[r2SCAN+rVV10] otherwise adsorbate-free Ge(001)-2×1 at +1.5% in-plane strain, reaction SiH2* → SiH* + H* (decomposition of an adsorbed fragment; the group's H moves to a surface Ge atom that is bonded to its site) bridging neighbouring atoms of two dimers in one row (Ge and Ge), surface cell area 2.64 nm² (remark: not checked against measurements; a state with two lone dangling bonds may have a lower, spin-polarized form): energy of the products relative to the reactants = 0.30 eV
[LC-ωPBE-D3(BJ)/SMD//B3LYP-D4] aqueous cleavage of the Si-N bond of Si(NH2)2(OH)-NHSiH3 (a cluster model of silicon nitride) by water (helped by NH4⁺), associative alternative to the lowest reaction path identified, at 1 M etchant with 3 more explicit waters (remark: this method missed its lab check; a structure keeps a stray imaginary mode; ωB97M-V's Si-N barriers are far below those from measured etch rates): largest free energy barrier at 25 °C measured from the reactants or any preceding minimum = 44.2 kJ mol⁻¹